Computed values

Task: estimate the GFN1-xTB (tight binding) result for a sheet of W2SnMoS6Se2.
Answer: calculated band gap 0.00 eV

Task: estimate the LDA result for a nanosheet of Ni2Cl3Br (space group C2/m) (number of layers: 1).
Answer: electron affinity 5.59 eV

Task: estimate the LDA result for a neutral K vacancy in KFe2As2 (potassium iron arsenide) (space group I4/mmm) (supercell size: 25 atoms).
Answer: mean outward shift of the defect site's first shell of neighbours -0.022 Å and largest shift of a host atom 0.093 Å

As measured, bulk CuI (F-43m) has a band gap of 2.95 eV (298 K).
Q: What does PBE+D3(BJ) give for a nanosheet of CuI (copper iodide) (space group P3m1) (number of layers: 1)?
A: The calculated band gap is 2.08 eV.

Q: What does PBEsol give for a wurtzite MgTe(11-20) slab (space group P6_3mc) (11.4 Å thick)?
A: The electron affinity is 3.27 eV.

Task: estimate the PBE+D3(BJ) result for a nanosheet of TiSSe (space group P6_3mc) (2L) (remark: doubtful).
Answer: electron affinity 5.87 eV

Q: What does PBE give for a sheet of Pd5AlI2 (space group I4/mmm) (2 layers)?
A: The work function is 4.37 eV.

Task: estimate the PW91 result for a (11-20)-oriented surface of PtCu intermetallic (space group P-6m2) (4.1 Å thick).
Answer: calculated band gap 0.00 eV

Q: What does PBEsol give for AlGaNP (space group P3m1)?
A: The volume is 15.0 Å³/atom.

Q: What does PBE give for a neutral single vacancy in bcc Au (supercell size: 32 atoms)?
A: The density of states within about 0.4 eV of the Fermi level is 0.287 states/eV per atom.

Q: What does PBE give for a NbTaAsP(010) slab (space group Imm2) (3.4 Å thick)?
A: The electron affinity is 4.75 eV.

As measured, bulk CdSe (sphalerite, F-43m) has a band gap of 1.7 eV (300 K, direct).
Task: estimate the PBE0@PBE result for a zinc-blende CdSe(110) slab (space group F-43m) (4.3 Å thick).
Answer: calculated band gap 3.45 eV